Computed values

At the DFT-PBEsol level, SbRh3 in Pm-3m shows a near-Fermi-level density of states (DOS, window half-width ≈ 0.2 eV) of 0.603 states/eV per atom, an average electron speed at the Fermi level of 3.185 10⁵ m/s, a direction-averaged Drude plasma frequency of 3.564 eV and a bulk resistivity × MFP, directional mean of 16.68 10⁻¹⁶ Ω m².
At the DD-RSH-CAM level, Cs2BaCd2O4 in C2/m shows a calculated direct band gap of 4.217 eV.
According to PET-OMat-S (machine-learned potential), ordered Sr0.5Ca0.5Ir2Ge2 in Cmmm (+1% equibiaxial strain in (001)) has a lowest zone-centre optic mode frequency (negative when imaginary) of 68.10 cm⁻¹.
According to DFT-PBEsol, Hf2RuAl3 in R-3m has a lowest zone-centre optic mode frequency (negative when imaginary) of 100.7 cm⁻¹, a phonon-limited basal-plane resistivity at 300 K of 59.97 uOhm cm, a phonon-induced electrical resistivity in the c direction at 300 K of 33.88 uOhm cm, an electron-phonon coupling constant λ of 0.583 and an electronic mean free path ℓ at 300 K of 3.084 nm.
According to PET-MAD-S 1.6 (machine-learned potential), Cu2ZnSiS2Se2 in Fmm2 has a bulk modulus of 74 GPa.
At the SevenNet-0+D3(BJ) (machine-learned potential) level, CaWS4 in I4_1/a shows a single-crystal elastic constant C44 of 10.06 GPa, a highest Γ-point phonon frequency of the simulation cell of 479.1 cm⁻¹, a Poisson's ratio (Voigt–Reuss–Hill average) of 0.371, a longitudinal wave speed c_L in a polycrystal of 3.563 km s⁻¹, a polycrystalline transverse sound velocity of 1.615 km s⁻¹ and a θ_D from the mean sound velocity of 189.9 K.
According to PET-OMat-S (machine-learned potential), Sr2CdSb2 in Cmc21 has a cell volume per atom of 34.6 A^3/atom.
According to TM, LuVN2 in P6_3/mmc has a cell volume per atom of 10.6 A^3/atom.
At the GLLB-SC level, HgZn5S4Te2 in R3 (+1.5% [11-20]/[0001] shear strain) shows a calculated band gap of 1.27 eV.
According to DFT-PBEsol, BeHgS2 in P-4m2 has a directional harmonic mean hole mass ⟨1/m_h*⟩⁻¹ of 0.303 m_0, a polycrystalline shear modulus in the Voigt-Reuss-Hill approximation of 31.26 GPa, an isotropic Young's modulus in the Voigt–Reuss–Hill (VRH) scheme of 82.56 GPa, a single-crystal elastic constant C11 of 119.8 GPa and a single-crystal elastic constant C12 of 37.99 GPa.
According to SCAN, Ca3NbN3 in Cmcm has a calculated direct band gap of 0.912 eV.
According to DFT-PBEsol, MgSc2HfN4 in P2/m (uniaxially strained by +2% along [100]) has a lowest zone-centre optic mode frequency (negative when imaginary) of 119.0 cm⁻¹.
According to DFT-HSE06, NbRuGe in P-6m2 (remark: without LO-TO splitting) has a maximum zone-center phonon frequency (no LO-TO splitting) of 273 cm⁻¹.
According to vdW-DF-cx, Na3AgI3Br in Pm-3m (remark: doubtful) has a directional harmonic mean hole mass ⟨1/m_h*⟩⁻¹ of 0.464 m_0.
At the r²SCAN+rVV10 level, CaVO2H in P4/mmm (remark: not the ground state; doubtful) shows a cell volume per atom of 10.1 A^3/atom.
According to M06-HF, NaRbBi2S4 in C2 has a calculated band gap of 6.72 eV.
At the PET-MAD-S 1.6 (machine-learned potential) level, Ti3Ga5 in Pmmm shows a lowest zone-centre optic mode frequency (negative when imaginary) of 106.2 cm⁻¹.
According to PBEsol0, In2GaP3 in I-4m2 (P = 2 GPa) has a calculated direct band gap of 2.318 eV.
At the DFT-HSE06 level, BaSnWO6 in P312 (remark: without LO-TO splitting) shows a maximum zone-center phonon frequency (no LO-TO splitting) of 801 cm⁻¹.
According to DFT (LDA), PtAg3 in Pm-3m (uniaxially strained by +2% along [001]) has a lowest zone-centre optic mode frequency (negative when imaginary) of 117.8 cm⁻¹.
At the DFT (LDA) level, ordered Bi2Se0.5S1.5Te in Pm shows an electron effective mass of 0.17 m_0.
At the DFT-PBEsol level, NbWSiP in Imm2 shows a near-Fermi-level density of states (DOS, window half-width ≈ 0.2 eV) of 0.168 states/eV per atom, an average electron speed at the Fermi level of 3.757 10⁵ m/s, a polycrystalline shear modulus in the Voigt-Reuss-Hill approximation of 114.8 GPa, an isotropic Young's modulus in the Voigt–Reuss–Hill (VRH) scheme of 292.4 GPa, a direction-averaged Drude plasma frequency of 2.102 eV and a bulk resistivity × MFP, directional mean of 58.43 10⁻¹⁶ Ω m².
According to DFT-r2SCAN, Pd in Fm-3m (-1.6% uniaxial strain along [111]) has a bulk resistivity × MFP, basal plane of 4.686 10⁻¹⁶ Ω m², a c-axis resistivity scaling figure of merit (ρ_0λ) of 3.877 10⁻¹⁶ Ω m², an E_strained − E_unstrained of 1.882 meV atom⁻¹ and a uniaxial stress (tension positive) of -2.784 GPa.
According to HSE06+D3(BJ), Bi2S2Te in C2/m (uniaxially strained by +0.75% along [100]) has a cell volume per atom of 27.2 A^3/atom.